With PBEsol+D3(BJ), we obtain for Vac(P)⁰ in LiBaP (lithium barium phosphide) (P6_3/mmc) (supercell size: 24 atoms, reference: pure elements) (remark: doubtful: it includes the strain energy of another functional's geometry) a defect formation energy of 3.73 eV.
With LDA, we obtain for Al(Ge) in CuTiGe (copper titanium germanide) (I4/mmm) (1 in every 18 substituted) a density of states within about 0.4 eV of the Fermi level of 0.463 states/eV per atom.
With HSE06, we obtain for U2CuAuSn2 intermetallic (P-6m2) a density of states within about 0.4 eV of the Fermi level of 0.479 states/eV per atom, a spin polarisation near the Fermi level of 11.64 % and a largest spin moment on one atom of 2.549 μB.
With r2SCAN, we obtain for a (100)-oriented surface of GaTaO4 (gallium tantalum oxide) (C2/m) (6.0 Å thick film) an electron affinity of 2.80 eV.